First-principles data

r2SCAN meta-GGA predicts that RbLi2YF6 [P21/m] has a bulk modulus B of 56 GPa.
r2SCAN meta-GGA gives LiNi2Al [Fm-3m] a bulk modulus B of 130 GPa.
r2SCAN meta-GGA predicts that GdIr3B2 [P6/mmm] has a bulk modulus B of 262 GPa.
r2SCAN meta-GGA predicts that CrMn [Fd-3m] has a bulk modulus B of 88 GPa.
GGA-PBE gives ErRh2Si [I41/amd] (treated as non-magnetic) a bulk modulus B of 149 GPa.
r2SCAN+rVV10 gives K2Ti(BO3)2 [R-3m] a bulk modulus B of 97 GPa.
r2SCAN+rVV10 gives TaOCl3 [P42/mnm] a bulk modulus B of 27 GPa.
r2SCAN+rVV10 predicts that LiEuScTe3 [Cmcm] has a bulk modulus B of 43 GPa.